VMnC in P4/nmm, double counting: fixed, bands: pbesol, kelvin: 600 by PBEsol+DMFT at 600 K with a fixed double counting, paramagnetic → paramagnet's gap by DMFT 0.0 eV, paramagnet's largest lasting local moment along one axis by DMFT 2.55 μB, largest instantaneous local moment along one axis by DMFT 3.07 μB
orthorhombic BaSrRuNbO₆ in Fddd, double counting: following, bands: pbesol, kelvin: 600 by PBEsol+DMFT at 600 K, paramagnetic → paramagnet's gap by DMFT 0.0 eV, mass enhancement by DMFT 1.91, electronic heat capacity coefficient γ by DMFT, per formula unit 15.5 mJ/(mol K²), paramagnet's largest lasting local moment along one axis by DMFT 0.57 μB, largest instantaneous local moment along one axis by DMFT 1.39 μB